Computed values

* Li9Sr8MgGa8Al12Si2N31 (P1, no. 1): DFT (r2SCAN) B0 125 GPa
* BaNiO2 (Cmcm): r2SCAN+U+rVV10 B0 90 GPa
* Rb2Ba22Si8O39 (P4/m, no. 83): DFT (r2SCAN) B0 74 GPa
* NiMnO3 (C2/m, no. 12): r2SCAN+U B0 129 GPa